First-principles data

At the rev-vdW-DF2 level, the reaction Co(tmeda)(C2H5)Cl* + H* → Co(tmeda)Cl* + C2H6* on Co(0001) (tmeda: tetramethylethylenediamine) (remark: the barrier may be far too high, as the path may not begin at the reactant's lowest pose; further bonds break past the saddle) shows a Co-C bond length in the transition state (breaking bond) of 2.04 Å, a C-H bond length in the transition state (forming bond) of 1.46 Å, a magnitude of the TS imaginary frequency with the slab atoms held fixed of 678 cm^-1, a q_ads(TS), net Bader charge of 0.10 e and a ΔZPE‡ (forward) of 0.07 eV.